Calculated properties

r2SCAN+rVV10 run on Fr2GeSe4 in C2/m finished: nearest neighbours (Ge–Se) = 2.29 Å, nearest neighbours (Se–Se) = 2.37 Å, nearest neighbours (Fr–Se) = 3.70 Å
r2SCAN+rVV10 run on Rb6ZnS4 in P63mc finished: nearest neighbours (Zn–S) = 2.42 Å, nearest neighbours (Rb–S) = 3.24 Å
r2SCAN+rVV10 run on Cs2TeO3 in P321 finished: nearest neighbours (Te–O) = 1.86 Å, nearest neighbours (Cs–O) = 2.95 Å
r²SCAN run on BaBeP₂O₇ in P1̄ finished: nearest neighbours (P–O) = 1.49 Å, nearest neighbours (Be–O) = 1.61 Å, nearest neighbours (Ba–O) = 2.72 Å
r2SCAN+U run on A-site-ordered perovskite LuCu₃Fe₄O₁₂ finished: nearest neighbours (Cu–O) = 1.87 Å, nearest neighbours (Fe–O) = 1.99 Å, nearest neighbours (Lu–O) = 2.56 Å
r2SCAN+rVV10 run on BaLaAgS₃ in Cmcm finished: nearest neighbours (Ag–S) = 2.52 Å, nearest neighbours (La–S) = 2.89 Å, nearest neighbours (Ba–S) = 3.12 Å
r²SCAN run on Sc₄Mo₃ in Cmme finished: nearest neighbours (Mo–Mo) = 2.68 Å, nearest neighbours (Sc–Mo) = 2.77 Å
r2SCAN+rVV10 run on C₆H₈N₆ in C2/c finished: nearest neighbours (C–H) = 1.08 Å, nearest neighbours (C–N) = 1.32 Å, nearest neighbours (N–N) = 1.35 Å